Calculated properties

Q: What does WC give for TiOsFeAl in F4̄3m, no. 216 ((001)-plane biaxial strain: +2.4%)?
A: The net spin moment is 0.22 Bohr magnetons per atom.

Q: What does HSE give for Zn₄S₂SeTe in Pm, no. 6 ((001)-plane biaxial strain: -2.4%)?
A: The maximum first-shell bond length around selenium is 2.464 Å and the relative change in the (001) interplanar spacing is 2.009 %.

Task: estimate the r²SCAN result for MgLaAu₂Zn₂ in C2/m, no. 12.
Answer: mean atomic volume 20.5 Å³/atom

Task: estimate the HSE06+D3(BJ) result for C₁₄H₄Se₁₂ in P1̄, no. 2 (fixed C₁₄H₄S₁₂ cell).
Answer: calculated band-gap energy 1.21 eV